We ran r²SCAN+rVV10 on the SrTiO3 (110)/Au2O3 (010) interface and found that its interfacial work of separation is 2.17 J/m², its d_min (film–substrate) is 1.99 angstrom and its interfacial dipole energy is -0.680 eV.